With ωB97X-D3(BJ), we obtain for gaseous InMe2(OPh) (name: dimethyl(phenoxo)indium) a zero-point energy of 4.536 eV. With r2SCAN+rVV10, we obtain for an isolated Ga atom on suspended graphene with a 555-777 reconstructed double vacancy (where it lands) (remark: this method missed its lab check) a perpendicular distance from the mid-plane of the sheet of 2.16 Å.